Q: What does HISS give for a-InGaZnO₄:O_i (at a site where it rests at charge 0 as a peroxide ion, with O bonded to Ga at 1.91 Å, Ga at 2.08 Å, and O bonded to Zn at 2.00 Å, In at 2.17 Å) (remark: a learned potential made the glass; not checked against measurements, and a related check on crystals missed; one site in one model; includes a lasting rearrangement of the glass)?
A: The transition level below conduction band (0/-2) is 1.47 eV and the transition level above valence band (0/-2) is 1.82 eV.